Simulation summary

HSE06 on r2SCAN geometries predicts that an O atom (bonded to 1 In, 1 Ga and 2 Zn; 3.02 Å from the defect) at an O vacancy holding one H (charge -1; as H on metal; the missing O was bonded to 1 In and 2 Ga; nearest metals Ga at 1.6 Å, In at 1.6 Å, Ga at 2.2 Å, In at 3.1 Å and Ga at 3.6 Å) in amorphous InGaZnO4 cooled from the melt at 3 K/ps (remark: such values missed their lab check; a learned potential made the glass; metals trap two of the electrons, and in HSE06 such forms are almost never as stable as charge +1) has a nuclear quadrupole coupling constant C_Q of ¹⁷O of 3.59 MHz.